First-principles data

- tetragonal Ag2HgSiS4 in I-42m, tetragonal, (1 0 1) slab: r²SCAN+rVV10 surface energy 0.5 J/m²
- orthorhombic Mg2CdSeS2 in Cmc2_1, orthorhombic, (1 1 0) slab: r²SCAN surface energy 0.5 J/m²
- hexagonal barium iridium nitride Ba3IrN3 in P6_3/m, hexagonal, (20-21) slab: r²SCAN+rVV10 surface energy 0.7 J/m²
- SrCd2In in Amm2, (211) surface: r²SCAN surface energy 0.7 J/m²
- monoclinic Co7Al3 intermetallic in C2/m, monoclinic, (1 0 1) slab: r²SCAN surface energy 2.2 J/m²
- orthorhombic Y2Rh3Ga9 intermetallic in Cmcm, orthorhombic, (1 0 0) slab: r²SCAN surface energy 1.4 J/m²
- tetragonal Y5Ag2Bi intermetallic in I4/mcm, tetragonal, (1 1 4) slab: r²SCAN surface energy 1.0 J/m²
- Mg4ZnSe5 in R3m, (11-23) surface: r²SCAN surface energy 0.6 J/m²
- FePt5Ga2 in Cmmm, (221) surface: r²SCAN surface energy 1.6 J/m²
- gamma-P3N5 in Imm2, (310) surface: r²SCAN (remark: may be polar) surface energy 2.0 J/m²
- Mg3ZnTe4 in I-42m, (103) surface: r²SCAN surface energy 0.5 J/m²
- tetragonal Zr4Ga5 intermetallic in I4/mmm, tetragonal, (1 0 1) slab: r²SCAN surface energy 1.6 J/m²